Computed values

crystal & case & theory & remark & result \\
\hline
α-cristobalite SiO2(101) with 4.9 × 10¹⁴ Cl atoms per cm² & etch step (*O)3SiCl + H2O(g) → (*O)3Si(OH) + HCl(g) (H2O replacing Cl), 1.63 nm² surface cell & transition-state theory on ωB97M-V//r2SCAN+rVV10 & r2SCAN+rVV10 missed its lab check on barriers; a higher saddle may lie on the way & log10 of the rate of crossing the barrier in s⁻¹ (from the gas at 1 Torr, per free site, 25 °C) -9.1; log10 of the rate of crossing the barrier in s⁻¹ (from the gas at 1 Torr, per free site, 250 °C) -4.4; log10 of the rate of crossing the barrier in s⁻¹ (from the gas at 1 Torr, per free site, 600 °C) -1.7; log10 of the rate constant of crossing the barrier in s⁻¹ (from the adsorbed state, 25 °C) -3.6; log10 of the rate constant of crossing the barrier in s⁻¹ (from the adsorbed state, 250 °C) 2.8 \\
mono-Cl-terminated Si(100)-(2×1) (one Cl bonded to each dimer atom) & etch step (*Si)2(*SiCl)Si• + CH3Cl(g) → (*Si)2(*SiCl)SiCl + CH3(g) (the dangling bond taking Cl from CH3Cl), 1.18 nm² surface cell & transition-state theory on HSE06-D3(BJ)//r2SCAN+rVV10 & this method missed its lab check on barriers; semilocal DFT tends to lower or remove radicals' barriers & log10 of the rate of crossing the barrier in s⁻¹ (from the gas at 1 Torr, per free site, 25 °C) 1.1; log10 of the rate of crossing the barrier in s⁻¹ (from the gas at 1 Torr, per free site, 250 °C) 1.8; log10 of the rate of crossing the barrier in s⁻¹ (from the gas at 1 Torr, per free site, 600 °C) 2.5; log10 of the rate constant of crossing the barrier in s⁻¹ (from the adsorbed state, 25 °C) 6.3; log10 of the rate constant of crossing the barrier in s⁻¹ (from the adsorbed state, 250 °C) 8.9; log10 of the rate constant of crossing the barrier in s⁻¹ (from the adsorbed state, 600 °C) 10.3 \\
(2×1)-reconstructed Ge(100) surface with each dimer atom capped by a single H & etch step (*Ge)2GeF2 + HF(g) → (*Ge)GeF3 + *GeH (HF breaking the Ge-Ge back bond; once the site has reacted with 1 HF), 1.28 nm² surface cell & transition-state theory on RPBE//r2SCAN+rVV10 & r2SCAN+rVV10 missed its lab check on barriers & log10 of the rate of crossing the barrier in s⁻¹ (from the gas at 1 Torr, per free site, 25 °C) -23.7; log10 of the rate of crossing the barrier in s⁻¹ (from the gas at 1 Torr, per free site, 250 °C) -12.2; log10 of the rate of crossing the barrier in s⁻¹ (from the gas at 1 Torr, per free site, 600 °C) -5.9 \\
clean Si(001)-(2×1) with a single substitutional Ga in the top layer, at the nearest equivalent site not directly bonded to the reaction site & reaction SiH4(g) → SiH3* + H* (dissociative adsorption) at the two atoms of one dimer (bare Si and bare Si), 2.36 nm² surface cell & transition-state theory on RPBE//r2SCAN+rVV10 & r2SCAN+rVV10 missed its lab check on barriers & log10 of the rate of crossing the barrier in s⁻¹ (from the gas at 1 Torr, per free site, 400 °C) -0.3; log10 of the rate of crossing the barrier in s⁻¹ (from the gas at 1 Torr, per free site, 600 °C) 0.5; log10 of the rate of crossing the barrier in s⁻¹ (from the gas at 1 Torr, per free site, 800 °C) 1.0; log10 of the rate of crossing the barrier in s⁻¹ (from the gas at 1 Torr, per free site, 1000 °C) 1.4 \\